First-principles data

According to harmonic transition-state theory on optB88-vdW//rev-vdW-DF2, the reaction SiCl4* → SiCl3* + Cl* on Si-terminated tetragonal MoSi2(112) precovered with 3.6 (Cp) per nm² (1.65 nm² cell) (remark: the same calculation in rev-vdW-DF2 missed its lab check on clean surfaces' barriers; the barrier may be too high, as the path starts above the reactants' lowest state; the layer rearranges into a higher form than its reference, and a lower one may exist; the search may have missed a lower arrangement of the layer; the saddle is mainly another motion than the bond's breaking; may be too fast, as any rise to the separated fragments isn't counted) has a log₁₀ of the forward rate constant kf (s⁻¹) at 200 °C of -18.0, a log₁₀ of the forward rate constant kf (s⁻¹) at 300 °C of -12.8, a log₁₀ of the forward rate constant kf (s⁻¹) at 400 °C of -9.1 and a log10 of the reactive sticking coefficient at 300 °C, neglecting site blocking by the layer of -24.3.
According to harmonic transition-state theory on r2SCAN+rVV10//rev-vdW-DF2, dissociation of adsorbed SiH3Cl into adsorbed SiH3 and adsorbed Cl on Ni-terminated δ-Ni2Si(100), axes ordered b < a < c, at a PF3 precoverage of 2.9 nm⁻² (surface cell area 1.05 nm²) (remark: the same calculation in rev-vdW-DF2 missed its lab check on clean surfaces' barriers; an adsorbed state may be short-lived; it may split as it lands; the barrier may be too high, as the path starts above the reactants' lowest state; the layer rearranges into a higher form than its reference, and a lower one may exist) has a log₁₀ of the forward rate constant kf (s⁻¹) at 200 °C of 5.5, a log₁₀ of the forward rate constant kf (s⁻¹) at 300 °C of 6.8 and a log₁₀ of the forward rate constant kf (s⁻¹) at 400 °C of 7.7.
According to harmonic transition-state theory on r2SCAN+rVV10//rev-vdW-DF2, the reaction Ir(CH2CHCH2)3* → Ir(CH2CHCH2)2(CH2CHCH)* + H* on Ir(111) precovered with 5.6 CO per nm² (1.61 nm² cell) (remark: the same calculation in rev-vdW-DF2 missed its lab check on clean surfaces' barriers; the barrier may be too high, as the path starts above the reactants' lowest state; may be too fast, as any rise to the separated fragments isn't counted) has a log₁₀ of the forward rate constant kf (s⁻¹) at 200 °C of 7.0, a log₁₀ of the forward rate constant kf (s⁻¹) at 300 °C of 8.0 and a log₁₀ of the forward rate constant kf (s⁻¹) at 400 °C of 8.8.
At the harmonic transition-state theory on RPBE//rev-vdW-DF2 level, the dissociation of adsorbed RhF6 into adsorbed RhF5 and F on CH3-precovered Rh(111) (6.0 CH3 per nm²) (surface cell area 1.01 nm²) (remark: the search may have missed a lower arrangement of the layer; may be too fast, as any rise to the separated fragments isn't counted) shows a log₁₀ of the forward rate constant kf (s⁻¹) at 200 °C of 2.8, a log₁₀ of the forward rate constant kf (s⁻¹) at 300 °C of 4.5 and a log₁₀ of the forward rate constant kf (s⁻¹) at 400 °C of 5.7.
According to harmonic transition-state theory on RPBE//rev-vdW-DF2, the reaction HCOOH* → COOH* + H* on Mo(110) precovered with 1.7 (CH3)3CN per nm² (1.75 nm² cell) has a log₁₀ of the forward rate constant kf (s⁻¹) at 200 °C of 12.6, a log₁₀ of the forward rate constant kf (s⁻¹) at 300 °C of 12.8, a log₁₀ of the forward rate constant kf (s⁻¹) at 400 °C of 12.9 and a log10 of the reverse reaction rate per site in s⁻¹ at unit coverages and 300 °C of 5.2.
At the harmonic transition-state theory on r2SCAN+rVV10//rev-vdW-DF2 level, the reaction ZrF4* + Si* → ZrF3* + SiF* on Si-terminated ZrSi2(021) (axes c < a < b) (remark: the same calculation in rev-vdW-DF2 missed its lab check on barriers; the saddle is only one stage's, and another may be higher; DFT didn't follow the whole path) shows a log10 of the forward rate constant in site⁻¹ s⁻¹ at 200 °C and unit coverages of 5.9, a log10 of the forward rate constant in site⁻¹ s⁻¹ at 300 °C and unit coverages of 7.3, a log10 of the forward rate constant in site⁻¹ s⁻¹ at 400 °C and unit coverages of 8.4 and a log10 of the reverse reaction rate per site in s⁻¹ at unit coverages and 300 °C of 4.9.
At the harmonic transition-state theory on RPBE//rev-vdW-DF2 level, HCOOH* → HCOO* + H* on Ru(10-15) with 1.2 chd per nm² (1.69 nm² cell, chd: 1,3-cyclohexadiene) shows a log₁₀ of the forward rate constant kf (s⁻¹) at 200 °C of 13.0, a log₁₀ of the forward rate constant kf (s⁻¹) at 300 °C of 13.1, a log₁₀ of the forward rate constant kf (s⁻¹) at 400 °C of 13.1 and a log10 of the reverse reaction rate per site in s⁻¹ at unit coverages and 300 °C of 0.5.
According to harmonic transition-state theory on RPBE//rev-vdW-DF2, the reaction HfCp2NCl* + H* → HfCp2N* + HCl* on Hf/N-terminated HfN(100) (remark: a much lower path may exist; only an estimate, as no saddle converged; a reactant or product has no intact minimum) has a log10 of the forward rate constant in site⁻¹ s⁻¹ at 200 °C and unit coverages of -24.4, a log10 of the forward rate constant in site⁻¹ s⁻¹ at 300 °C and unit coverages of -17.7 and a log10 of the forward rate constant in site⁻¹ s⁻¹ at 400 °C and unit coverages of -13.1.
At the harmonic transition-state theory on RPBE//rev-vdW-DF2 level, chlorine transfer from adsorbed SiCl3N(C(CH3)(NCH3))(CH3) to the Co/Si-terminated CoSi2(110) surface leaving adsorbed SiCl2N(C(CH3)(NCH3))(CH3) (remark: a lower, chelated state may have been missed; the saddle is mainly another motion than the bond's breaking; the reactant is unbound in this method, so this means little) shows a log₁₀ of the forward rate constant kf (s⁻¹) at 200 °C of -1.2, a log₁₀ of the forward rate constant kf (s⁻¹) at 300 °C of 1.0 and a log₁₀ of the forward rate constant kf (s⁻¹) at 400 °C of 2.5.
At the harmonic transition-state theory on rev-vdW-DF2 level, the reaction Al(C2H5)2(acac)* → Al(C2H5)2* + acac* on Al/Ru-terminated RuAl(110) (acac: acetylacetonate) (remark: this method missed its lab check on barriers) shows a log₁₀ of the forward rate constant kf (s⁻¹) at 200 °C of 6.7, a log₁₀ of the forward rate constant kf (s⁻¹) at 300 °C of 7.9, a log₁₀ of the forward rate constant kf (s⁻¹) at 400 °C of 8.8, a log10 of the reverse reaction rate per site in s⁻¹ at unit coverages and 300 °C of 12.3 and a log10 of the reaction probability per incident gas molecule at 300 °C of 0.0.
According to harmonic transition-state theory on rev-vdW-DF2, the reaction SiH3Cl* → SiH2Cl* + H* on Si-terminated tetragonal WSi2(112) precovered with 8.0 Cl per nm² (1.24 nm² cell) (remark: this method missed its lab check on clean surfaces' barriers; the surface itself rearranges; the layer has a lower arrangement that the search missed; the layer rearranges into a higher form than its reference, and a lower one may exist; may include a further rebuilding of the surface) has a log₁₀ of the forward rate constant kf (s⁻¹) at 200 °C of -2.3, a log₁₀ of the forward rate constant kf (s⁻¹) at 300 °C of 0.2 and a log₁₀ of the forward rate constant kf (s⁻¹) at 400 °C of 1.9.
According to harmonic transition-state theory on rev-vdW-DF2, the surface reaction TaBr5_ad → TaBr4_ad + Br_ad on Si-terminated TaSi2(10-12) in the presence of 13.8 coadsorbed H per nm² (surface cell area 1.53 nm²) (remark: this method missed its lab check on clean surfaces' barriers; it may split as it lands; may be too fast, as any rise to the separated fragments isn't counted) has a log₁₀ of the forward rate constant kf (s⁻¹) at 200 °C of 5.1, a log₁₀ of the forward rate constant kf (s⁻¹) at 300 °C of 6.4 and a log₁₀ of the forward rate constant kf (s⁻¹) at 400 °C of 7.3.
According to harmonic transition-state theory on r2SCAN+rVV10//rev-vdW-DF2, MoO2Br2(ads) → MoO2Br(ads) + Br(ads) on Mo3Si(110) (Si termination, Si precoverage 8.9 nm⁻²) (surface cell area 1.35 nm²) (remark: the same calculation in rev-vdW-DF2 missed its lab check on clean surfaces' barriers; may be too fast, as any rise to the separated fragments isn't counted) has a log₁₀ of the forward rate constant kf (s⁻¹) at 200 °C of 10.0, a log₁₀ of the forward rate constant kf (s⁻¹) at 300 °C of 10.5, a log₁₀ of the forward rate constant kf (s⁻¹) at 400 °C of 10.8 and a log10 of the reaction probability per incident gas molecule at 300 °C of 0.0.
According to harmonic transition-state theory on RPBE//rev-vdW-DF2, the surface reaction WO(C6H6)_ads → W(C6H6)_ads + O_ads on single-crystal W(110) (remark: an adsorbate's ring lies on the surface, and has nearly left its metal; the barrier may be far too high, as the path may not begin at the reactant's lowest pose) has a log₁₀ of the forward rate constant kf (s⁻¹) at 200 °C of 0.4, a log₁₀ of the forward rate constant kf (s⁻¹) at 300 °C of 2.6, a log₁₀ of the forward rate constant kf (s⁻¹) at 400 °C of 4.2 and a log10 of the reverse reaction rate per site in s⁻¹ at unit coverages and 300 °C of 3.7.
According to harmonic transition-state theory on rev-vdW-DF2, the reaction AlH3(N(CH3)3)* → AlH3* + N(CH3)3* on Al/Sc-terminated Al3Sc(111) precovered with 2.5 acac per nm² (2.03 nm² cell, acac: acetylacetonate) (remark: this method missed its lab check on clean surfaces' barriers; it may split as it lands; the barrier may be too high, as the path starts above the reactants' lowest state; may be too fast, as any rise to the separated fragments isn't counted) has a log₁₀ of the forward rate constant kf (s⁻¹) at 200 °C of -1.0, a log₁₀ of the forward rate constant kf (s⁻¹) at 300 °C of 1.5 and a log₁₀ of the forward rate constant kf (s⁻¹) at 400 °C of 3.2.
At the harmonic transition-state theory on optB88-vdW//rev-vdW-DF2 level, the reaction Ti(CH3)2Cp2* + H* → Ti(CH3)2(Cp)* + CpH* on Si-terminated C49-TiSi2(021) (axes a < c < b) (remark: the same calculation in rev-vdW-DF2 missed its lab check on barriers; the saddle is only one stage's, and another may be higher; the barrier may be far too high, as the path may not begin at the reactant's lowest pose; DFT didn't follow the whole path) shows a log10 of the forward rate constant in site⁻¹ s⁻¹ at 200 °C and unit coverages of -7.3, a log10 of the forward rate constant in site⁻¹ s⁻¹ at 300 °C and unit coverages of -3.6, a log10 of the forward rate constant in site⁻¹ s⁻¹ at 400 °C and unit coverages of -1.1 and a log10 of the reverse reaction rate per site in s⁻¹ at unit coverages and 300 °C of -2.7.